Within r2SCAN, Ba₁₃Ni₂In₄ [#5] is found to have a D_calc of 4.17 g cm⁻³, an E_compound − E_competing phases of 112 meV atom⁻¹ and a cohesive energy of 2.57 eV per atom.
Within r2SCAN+rVV10, LaTeI [#62] is found to have a D_calc of 6.20 g cm⁻³, an E_compound − E_competing phases of 78 meV atom⁻¹ and a cohesive energy of 4.49 eV per atom.
Within PBE, Ba₆NiSnGe [#71] is found to have a D_calc of 4.82 g cm⁻³, an E_compound − E_competing phases of 72 meV atom⁻¹, a cohesive energy of 2.86 eV per atom and a DOS(E_F) of 0.85 per eV per atom.
CsFeVSe₄ [#82] (double counting: following, kelvin: 600) was studied in PBEsol+DMFT at 600 K, where its magnetic-ion contribution to the states at the poorer edge of that gap equals 16 %.
Au₂SnBr₂F₄ [#69] was studied in r2SCAN+rVV10, where its magnetic moment equals 0.00 μ_B/atom.
TaW₆Ge [#123] (spin-paired calculation) was studied in r2SCAN, where its bulk modulus B equals 274 GPa.
Zn₂Ru₅Se₁₀S₂ [#29] was studied in HSE06, where its calculated band gap equals 1.23 eV.
Within r2SCAN+U, with Eu³⁺ and U = 5 eV, EuPSO₇ [#1] (U: 5, valence: 3) is found to have a r2SCAN+U energy of the highest occupied 4f state of -3.8 eV and a lowest-lying empty 4f level position calculated with r2SCAN + Hubbard U of 1.9 eV.
Li3Mn3BiAs2 [P-62m] was studied in r2SCAN, where its formation energy per atom equals -0.46 eV per atom.
Within r2SCAN+D4, SiIF₃ [#11] is found to have a D_calc of 3.22 g cm⁻³ and an E_compound − E_competing phases of 30 meV atom⁻¹.
Within PBEsol+DMFT at 600 K with a fixed double counting, paramagnetic, NiCo₂FeSe₄ [#121] (double counting: fixed, kelvin: 600) is found to have a charge gap of the paramagnetic DMFT solution of 0.0 eV, a largest dynamically screened local magnetic moment along a single axis in the paramagnetic phase (DMFT) of 2.7 Bohr magnetons and a largest instantaneous local magnetic moment along one axis from DMFT of 2.94 Bohr magnetons.
Mn3AsSe2 [R3m] was studied in r2SCAN, where its V/N equals 19.2 Å³ per atom.